Computed values

## Cs2PdF6 [Fm-3m], on the lattice of Fr2PdF6
HSE06 hybrid DFT results
calculated energy band gap: 4.70 eV

## MnFeZrGe2 [I-4m2], at 3 GPa
DFT-LDA results
calculated energy band gap: 0.00 eV

## AcAuTeO6 [P312], on the lattice of AcCuTeO6
DFT (PBEsol) results
remark: doubtful: a missing or small moment may come from starting with too little spin, or none
calculated energy band gap: 0.00 eV

## NaCl-type CdS, biaxially strained by +2.4% in the (111) plane
WC+SOC results
remark: doubtful: the gap is so narrow that the bands may be crossed or inverted
calculated energy band gap: 0.03 eV
expt.: unstrained CdS (phase not stated): band gap = 2.4 eV (bulk crystal)